Computed values

formula; system; theory; remark; charge state at the electrode's Fermi level [e]; number of Bader electrons that the electrode gains from the defect; Bader charge of the F atom [e]
F on O's site in a stack of monoclinic HfO2(010) between TiN(001) electrodes with 7.5 more O per nm²; 10.0 Å from the electrode's outer plane at interface 1, in the monoclinic HfO2, at a site bonded to 3 Hf, 9.4×10¹³ per cm²; LAK; one site in one model; 1; 0.36; -0.82